HSE06 run on LaSiTe₃ in P2₁/c finished: 300 K lattice thermal conductivity (LTC) along a from the Peierls–Boltzmann equation using HSE06 = 0.81 W m⁻¹ K⁻¹, κ_L along b at 300 K (BTE, HSE06) = 1.00 W m⁻¹ K⁻¹, HSE06 κ_ph(300 K) along the crystallographic c axis from the Peierls–Boltzmann equation = 0.85 W m⁻¹ K⁻¹, mean free path above which phonons carry half of the heat at 300 K (Boltzmann transport, HSE06) = 21.2 nm, mean lattice contribution to the thermal conductivity at 300 K with all elements monoisotopic (Boltzmann equation, HSE06) = 0.87 W m⁻¹ K⁻¹, relative contribution of four-phonon processes to the scattering of heat-carrying modes at 300 K, from the Boltzmann transport equation with HSE06 = 7.4 %
HSE06 run on MgZn₄O₅ in P3m1 finished: 300 K lattice thermal conductivity (LTC) along a from the Peierls–Boltzmann equation using HSE06 = 40.88 W m⁻¹ K⁻¹, κ_L along b at 300 K (BTE, HSE06) = 40.88 W m⁻¹ K⁻¹, HSE06 κ_ph(300 K) along the crystallographic c axis from the Peierls–Boltzmann equation = 21.89 W m⁻¹ K⁻¹, mean free path above which phonons carry half of the heat at 300 K (Boltzmann transport, HSE06) = 126.0 nm, mean lattice contribution to the thermal conductivity at 300 K with all elements monoisotopic (Boltzmann equation, HSE06) = 37.69 W m⁻¹ K⁻¹, relative contribution of four-phonon processes to the scattering of heat-carrying modes at 300 K, from the Boltzmann transport equation with HSE06 = 8.1 %
HSE06 run on Mg₆SeS₅ in C2/m finished: 300 K lattice thermal conductivity (LTC) along a from the Peierls–Boltzmann equation using HSE06 = 6.02 W m⁻¹ K⁻¹, κ_L along b at 300 K (BTE, HSE06) = 5.66 W m⁻¹ K⁻¹, HSE06 κ_ph(300 K) along the crystallographic c axis from the Peierls–Boltzmann equation = 6.07 W m⁻¹ K⁻¹, mean free path above which phonons carry half of the heat at 300 K (Boltzmann transport, HSE06) = 38.2 nm, mean lattice contribution to the thermal conductivity at 300 K with all elements monoisotopic (Boltzmann equation, HSE06) = 5.91 W m⁻¹ K⁻¹, relative contribution of four-phonon processes to the scattering of heat-carrying modes at 300 K, from the Boltzmann transport equation with HSE06 = 10.4 %
HSE06 run on Tb₂Se₃ in Pnma finished: 300 K lattice thermal conductivity (LTC) along a from the Peierls–Boltzmann equation using HSE06 = 1.80 W m⁻¹ K⁻¹, κ_L along b at 300 K (BTE, HSE06) = 2.80 W m⁻¹ K⁻¹, HSE06 κ_ph(300 K) along the crystallographic c axis from the Peierls–Boltzmann equation = 1.88 W m⁻¹ K⁻¹, mean free path above which phonons carry half of the heat at 300 K (Boltzmann transport, HSE06) = 15.4 nm, mean lattice contribution to the thermal conductivity at 300 K with all elements monoisotopic (Boltzmann equation, HSE06) = 2.18 W m⁻¹ K⁻¹, relative contribution of four-phonon processes to the scattering of heat-carrying modes at 300 K, from the Boltzmann transport equation with HSE06 = 6.6 %